Relaxed structures from a DFT study of interstitial N near the interface of SiO2 on Si3N4

They can include metastable forms and reference structures, such as a clean host or a free molecule. Learned potentials proposed many of the starting structures, and made any amorphous part.

A periodic cell (H22N163O150Si194, charge -3), relaxed in HSE06:
529
Lattice="11.3 11.3 0 -11.3 11.3 0 0.0291 0.0511 25.4063" pbc="T T T"
O 6.297 10.148 0.143
O -5.012 10.151 0.137
Si -4.45 8.628 0.241
Si 6.853 8.626 0.249
O -2.309 5.917 0.335
Si -8.103 9.743 0.308
Si 3.203 9.729 0.306
O -0.811 10.591 0.313
O 10.485 10.578 0.327
O -2.325 17.228 0.348
N 1.767 17.746 0.325
N 1.78 6.475 0.358
N -0.597 7.877 0.437
N -0.587 19.16 0.442
Si -1.664 2.26 0.704
Si -1.694 13.55 0.66
O 4.978 5.936 0.819
N -7.127 8.383 0.822
N 4.18 8.374 0.823
O -0.223 14.219 0.826
O 4.98 17.244 0.825
N 1.666 9.27 0.883
Si 1.161 13.32 0.938
N 1.664 20.562 0.877
O -0.218 2.96 0.966
Si 1.146 2.027 1.072
N 3.771 11.146 1.08
N -7.53 11.155 1.092
Si -5.187 16.112 1.107
Si 6.108 16.116 1.102
N -2.996 3.105 1.295
Si 3.472 3.839 1.343
Si -5.797 10.921 1.285
Si 5.501 10.918 1.283
N -3.001 14.406 1.304
Si 3.474 15.13 1.302
Si -1.307 6.621 1.401
Si -1.305 17.905 1.407
N -5.032 12.347 1.626
N 6.268 12.345 1.61
O 2.545 13.838 1.6
O -8.748 13.844 1.679
N -6.219 14.823 1.745
N 5.082 14.823 1.729
N -4.682 7.973 1.83
N 6.62 7.965 1.837
N -2.038 12.179 1.825
N 9.263 12.177 1.829
Si -0.675 11.143 1.868
Si 10.617 11.127 1.885
N -0.107 5.521 2.003
Si 1.515 6.145 1.981
N -0.113 16.79 1.993
Si 1.51 17.418 1.952
Si -3.523 12.906 2.088
Si 7.774 12.906 2.074
N 0.677 0.88 2.218
N 0.677 12.209 2.154
N 2.7 4.967 2.349
N 2.705 16.254 2.316
N -4.19 5.294 2.437
Si -6.274 8.428 2.379
Si 5.027 8.423 2.384
N -4.191 16.583 2.445
Si 1.302 9.205 2.582
Si 1.301 20.487 2.574
Si -5.778 13.462 2.736
Si 5.517 13.464 2.715
Si -3.265 3.903 2.805
N -6.096 10.069 2.799
N 5.197 10.065 2.797
Si -3.26 15.195 2.822
N -2.151 7.123 2.891
N -0.316 9.794 2.85
Si -7.546 11.028 2.887
Si 3.746 11.03 2.88
N -2.15 18.392 2.905
H -1.029 20.354 2.949
N -0.32 21.071 2.853
Si -3.904 6.939 2.957
H -1.034 9.088 2.958
Si -3.905 18.225 2.961
N 1.479 7.555 3.087
N 1.468 18.833 3.063
N -4.222 13.848 3.428
N 7.073 13.854 3.404
Si -0.321 4.632 3.46
H 3.626 6.9 3.492
N -8.915 10.18 3.506
N 2.376 10.197 3.51
Si -0.315 15.904 3.456
H 3.635 18.193 3.491
N -6.991 12.572 3.638
N 4.305 12.574 3.607
N 0.871 3.429 3.747
N -1.81 3.866 3.737
N -6.89 7.504 3.699
N 4.416 7.489 3.702
N 0.889 14.719 3.717
N -1.801 15.133 3.749
Si 0.714 1.694 3.833
Si 0.723 12.989 3.799
Si 2.39 15.537 3.835
Si 2.375 4.245 3.866
H -1.559 1.895 4.138
H -1.557 13.119 4.133
N -0.827 1.272 4.441
Si -1.631 6.75 4.534
N -0.794 12.568 4.49
Si -1.635 17.986 4.54
N -0.13 6.014 4.637
N -4.46 7.405 4.576
N 6.84 7.356 4.588
N -0.123 17.278 4.635
N 2.424 5.673 4.74
Si 1.357 6.931 4.74
N 2.437 16.965 4.71
Si 1.358 18.208 4.716
N -9.329 12.438 4.898
N 1.978 12.447 4.872
N 3.423 3.526 5.008
N 3.453 14.828 4.966
N -2.844 5.589 5.114
Si -9.386 10.711 5.1
Si 1.904 10.729 5.117
Si -7.768 13.163 5.119
Si 3.539 13.165 5.092
N -2.842 16.822 5.141
Si -6.039 7.222 5.167
Si 5.256 7.198 5.174
H 7.464 13.763 5.177
H -3.873 13.729 5.294
Si -2.255 4.051 5.458
Si -2.24 15.287 5.484
N 0.359 10.438 5.735
N 0.35 21.699 5.664
N -2.013 7.821 5.844
Si 10.308 11.589 5.769
N -2.018 19.053 5.841
Si -3.491 6.889 5.922
Si -0.956 11.657 5.891
N 8.114 14.011 5.93
Si 3.332 16.286 5.945
Si -3.498 18.126 5.931
Si 3.314 4.995 5.976
N 4.883 5.65 6.026
N -3.2 13.984 6.02
N 4.887 16.978 6.002
N 1.874 7.704 6.221
N -8.202 10.14 6.231
N 3.105 10.146 6.216
N 8.957 10.649 6.247
H 5.594 10.694 6.238
N 1.882 18.987 6.196
H -0.46 5.053 6.389
H -5.717 10.68 6.438
N -2.323 10.716 6.367
H -0.382 16.212 6.389
N -6.207 8.29 6.556
N 5.084 8.272 6.552
N 4.224 12.832 6.639
N -1.114 4.33 6.656
N -7.102 12.832 6.687
N -1.072 15.524 6.661
Si -7.922 8.516 6.792
Si 3.375 8.539 6.807
Si -1.946 9.104 6.943
Si 4.361 11.122 6.9
Si -1.982 20.361 6.884
Si -6.996 11.127 6.979
N -0.547 0.836 7.302
N 2.299 16.443 7.346
N 2.287 5.179 7.38
N -4.274 6.577 7.386
N -0.501 12.149 7.446
Si -5.487 16.554 7.443
Si 5.828 16.578 7.41
N -4.286 17.844 7.399
Si 0.371 21.924 7.375
Si 0.415 10.645 7.453
Si 7.504 13.779 7.515
Si -3.775 13.766 7.634
N 6.115 14.856 7.576
N 7.72 9.146 7.718
Si 8.019 10.882 7.718
N -5.199 14.829 7.679
Si 1.857 18.066 7.726
Si 1.844 6.809 7.763
N -3.554 9.168 7.792
N 6.85 12.149 7.831
Si 6.345 8.131 7.853
Si -4.938 8.155 7.869
Si -3.24 10.907 7.863
N -0.521 20.565 7.933
N -0.484 9.279 8.001
N -4.467 12.155 7.972
Si 4.735 13.852 8.046
N -9.655 11.492 8.139
Si -6.599 13.841 8.103
Si -1.024 3.793 8.241
N 1.688 11.479 8.223
N 0.605 3.146 8.251
N 3.194 7.695 8.324
N 0.65 14.401 8.305
Si -0.983 15.019 8.265
N 3.189 18.974 8.305
Si 0.547 1.483 8.404
N -2.344 2.708 8.48
Si 1.968 4.062 8.63
N 4.329 10.782 8.594
Si 0.597 12.747 8.625
N -2.324 13.972 8.599
Si 2.016 15.324 8.625
N -7.074 10.839 8.702
N 4.913 5.534 8.846
N 4.95 16.847 8.826
N -8.023 14.382 8.878
N 3.357 14.397 8.863
N 0.605 18.232 8.907
N 0.619 6.974 8.973
N 8.903 11.157 9.163
Si 5.716 11.656 9.168
N -2.379 11.187 9.317
Si -5.62 11.659 9.259
Si 0.259 19.876 9.282
Si -6.977 7.005 9.427
Si 4.321 7.014 9.445
Si 0.322 8.641 9.379
Si -8.698 10.951 9.435
N 5.654 8.125 9.461
N -5.675 8.156 9.458
Si 2.725 10.955 9.475
N -1.053 4.857 9.579
Si 9.421 12.755 9.564
N 5.245 13.182 9.609
N -1.047 16.15 9.552
H 5.257 16.246 9.581
H -6.023 16.277 9.609
N -6.207 13.146 9.716
Si -1.821 12.776 9.789
N 1.774 9.544 9.94
N 1.7 20.829 9.857
N -0.199 1.263 9.956
H -1.934 4.917 10.066
N 1.754 16.133 10.124
N 1.71 4.822 10.154
Si 0.259 5.757 10.206
N -0.129 12.641 10.21
H -1.85 16.043 10.152
Si 0.283 17.011 10.17
N -4.835 10.643 10.331
N 6.5 10.639 10.26
Si 3.713 13.547 10.398
Si -7.739 13.584 10.417
N 2.762 12.188 10.619
Si 8.074 11.171 10.656
N -8.891 12.275 10.665
Si 5.905 9.134 10.834
Si -3.261 11.2 10.78
Si -5.455 9.135 10.857
N 8.452 12.873 10.95
N -0.391 19.95 10.862
N 3.884 6.477 11.025
N -0.344 8.74 10.951
N 3.868 17.785 10.999
H -2.497 18.306 10.988
H -2.463 7.125 11.058
N -2.868 12.873 11.132
Si 2.937 5.015 11.331
Si 2.964 16.282 11.319
Si 0.647 0.844 11.365
Si 1.17 20.482 11.454
Si 1.214 9.314 11.557
N 3.811 14.812 11.638
N -7.647 14.761 11.706
Si -1.326 18.794 11.728
N -0.122 6.271 11.831
Si -1.285 7.598 11.804
Si 0.583 12.358 11.841
N -0.127 17.52 11.793
O 7.108 8.752 11.889
N 4.53 9.133 11.906
N -6.883 9.157 11.885
O -4.326 8.7 11.963
N 8.743 10.764 12.208
Si -7.543 7.601 12.289
Si 3.778 7.627 12.316
N -10.387 10.652 12.254
N -2.701 10.724 12.331
N 2.07 8.011 12.407
N 0.99 10.714 12.445
N 2.027 19.287 12.396
Si 9.086 12.478 12.466
N -0.508 1.602 12.577
O 2.242 5.398 12.748
Si -2.317 12.429 12.715
O 2.23 16.691 12.723
O 1.501 13.317 12.809
O 5.767 16.043 12.833
Si 1.183 6.617 12.91
Si 1.144 17.868 12.902
Si -3.958 9.896 13.048
Si 7.479 9.941 12.981
N 6.125 11.055 13.005
N -0.721 12.735 12.963
O -5.711 15.981 12.961
N -5.309 11.013 13.073
Si 4.603 14.911 13.22
Si -6.768 10.18 13.32
Si 4.657 10.21 13.305
Si -6.825 14.815 13.272
N -1.695 19.412 13.278
N -1.648 8.192 13.373
H -1.118 9.042 13.55
O -8.111 11.058 13.542
H -1.116 20.216 13.492
O 3.33 11.039 13.572
O 8.047 12.952 13.635
O -6.048 13.466 13.628
O 5.415 13.569 13.603
N -6.619 7.007 13.697
Si -5.221 5.953 13.847
N 4.65 7.016 13.756
Si -9.673 10.7 13.798
O -3.437 12.903 13.817
O -3.788 6.761 13.87
Si 6.507 12.455 13.927
Si -5.31 17.224 13.923
O -3.866 18.015 13.873
Si 1.766 10.769 13.984
Si -4.942 12.385 14.029
Si 0.105 1.887 14.123
O 1.185 3.073 14.192
Si 0.474 13.285 14.237
O 0.874 6.781 14.494
O 3.74 15.37 14.528
O 0.77 18.138 14.467
Si -2.893 19.2 14.483
O 3.562 3.76 14.637
Si -2.866 7.943 14.55
N 7.626 9.43 14.618
O -10.417 11.853 14.61
O 1.529 9.314 14.7
N -3.799 9.393 14.692
O 1.383 20.686 14.672
N -6.532 9.462 14.888
N 4.929 9.498 14.877
O 1.404 14.459 14.978
N 1.186 11.869 15.1
O -1.039 2.2 15.199
O -5.036 5.144 15.247
Si -6.833 7.825 15.197
Si 4.535 7.9 15.247
O -0.864 13.68 15.214
O -5.129 16.433 15.339
Si 2.216 3.293 15.433
O 6.436 11.82 15.428
Si 1.459 19.262 15.426
Si 1.544 7.914 15.461
O -5.088 11.748 15.529
Si -5.114 10.104 15.644
Si 6.341 10.182 15.606
O 2.981 18.859 15.732
Si 2.661 15.001 15.776
O 3.081 7.588 15.859
O -2.204 18.985 15.923
O -2.2 7.732 16.01
O -5.762 7.309 16.315
O 5.659 7.384 16.33
O -8.918 13.168 16.256
O 1.504 4.367 16.468
Si -5.021 5.893 16.664
O 1.806 16.148 16.722
Si -4.977 17.25 16.72
Si -1.049 1.96 16.791
O -0.915 5.663 16.841
Si 1.215 11.701 16.824
Si -0.987 13.42 16.769
O 3.585 14.209 16.832
O -0.844 16.995 16.803
O 0.758 7.879 16.876
O 0.793 19.49 16.876
O -2.563 13.369 17.134
O 0.058 0.876 17.219
O 6.253 9.991 17.213
O -0.338 12.01 17.234
O 8.762 12.849 17.153
Si -2.012 18.02 17.203
O -3.555 6.069 17.321
Si -2.072 6.708 17.254
O -5.249 9.85 17.25
O 1.699 10.208 17.32
O -3.487 17.337 17.334
Si 0.185 4.636 17.417
Si -9.642 12.154 17.356
O -9.361 10.535 17.472
Si 0.345 16.076 17.456
O -0.627 3.269 17.603
O -0.258 14.598 17.616
O 2.091 12.646 17.742
O 5.464 16.284 17.661
O -5.85 16.456 17.784
Si 1.054 8.96 18.06
Si 1.156 20.526 18.082
O 4.354 11.675 18.182
Si 3.596 13.21 18.239
O -6.756 14.177 18.384
Si 5.746 10.947 18.453
O -4.353 11.929 18.461
Si -3.335 13.155 18.501
Si -5.458 10.791 18.554
Si 8.016 13.12 18.554
O 7.495 14.648 18.641
O -1.701 18.799 18.611
O -1.751 7.333 18.736
O -0.35 9.463 18.683
O -6.881 11.544 18.702
O 6.878 12.045 18.697
O -9.091 12.816 18.735
O -0.281 20.975 18.701
O 5.02 14.01 18.785
O -4.165 14.514 18.775
Si -5.595 15.235 18.786
Si 5.975 15.243 18.789
O 0.56 5.117 18.906
O 0.38 16.692 18.961
Si -7.529 12.961 19.115
O 1.959 8.241 19.215
O 2.04 19.734 19.206
Si -1.434 20.141 19.491
Si -1.438 8.697 19.575
O 8.425 9.541 19.706
O -2.297 12.768 19.674
O 9.095 12.758 19.709
O -2.836 9.456 19.794
O 5.862 10.026 19.835
O 3.019 13.474 19.834
O -5.324 9.926 19.924
O 6.002 16.236 20.083
O -5.664 15.926 20.232
O 3.77 17.897 20.197
O 3.746 6.519 20.264
Si 0.671 4.931 20.503
Si 2.408 7.405 20.522
Si 0.51 16.487 20.541
Si 2.46 18.816 20.492
O 1.773 3.765 20.718
Si 7.206 9.884 20.739
O -7.432 13.389 20.674
O 1.492 15.276 20.794
Si -4.008 9.822 20.855
O 1.239 6.371 21.016
Si 2.854 14.468 21.047
Si 4.819 16.886 20.956
O 1.217 17.89 21.017
O -0.83 20.06 21.016
Si 4.745 5.592 21.145
O -0.775 8.698 21.076
Si -2.362 12.282 21.205
Si 8.913 12.263 21.23
O -0.717 4.494 21.271
O -0.873 16.038 21.342
O 7.599 11.315 21.449
Si 3.064 3.208 21.512
O -3.654 11.297 21.484
O 3.972 15.6 21.46
O -1.101 11.344 21.586
O 2.805 8.426 21.728
O -8.413 8.51 21.721
O 10.169 11.35 21.665
O 7.081 8.725 21.902
O 3.899 4.507 22.014
O 5.702 6.503 22.043
O -4.188 8.671 21.987
O -2.37 13.704 21.995
O 8.892 13.676 22.04
O -5.696 6.462 22.078
Si -0.519 9.938 22.118
Si -0.537 21.226 22.123
O 1.046 21.528 22.344
O 1.057 10.24 22.365
Si -1.348 14.902 22.437
Si -1.333 3.522 22.451
O 2.565 13.698 22.462
Si 6.738 7.434 22.846
O -8.721 13.716 22.808
Si -4.611 7.356 22.861
O -0.082 2.684 23.023
Si -9.147 9.222 22.957
Si 2.136 9.2 22.964
O -0.068 14.075 22.951
O -3.303 6.462 23.248
O -3.268 17.827 23.265
O -1.219 9.463 23.495
Si 1.44 14.234 23.475
O -1.201 20.711 23.504
Si 1.347 2.925 23.689
O -2.035 4.324 23.676
O -2.085 15.611 23.702
O 1.543 15.903 23.65
O 1.423 4.598 23.784
O 1.236 8.143 23.807
O 1.267 19.449 23.797
O 3.652 6.541 24.029
O 3.665 17.857 24.019
O 3.179 9.818 24.059
O -8.129 9.862 24.065
Si -3.017 5.369 24.423
N -5.219 7.784 24.408
N 6.082 7.803 24.396
Si -3.027 16.698 24.426
Si 2.518 5.494 24.598
Si 2.543 16.791 24.558
H -1.747 1.829 24.738
H -1.858 13.103 24.707
O 1.566 13.245 24.774
O 1.464 1.874 24.918
O -4.41 4.77 25.04
O -4.42 16.093 25.035
Si 4.686 7.168 25.148
Si -1.361 9.271 25.085
Si -1.354 20.554 25.096
O 3.348 4.239 25.201
Si -6.62 7.172 25.155
O 3.393 15.554 25.166
Si 1.057 7.994 25.397
O -2.876 8.89 25.369
O 8.428 8.882 25.38
Si 1.066 19.281 25.382
